Calculated properties

We ran MS0 on Al₃GaSb₂Bi₂ (space group No. 42) (remark: doubtful) and found that its average electron effective mass is 0.10 m_0.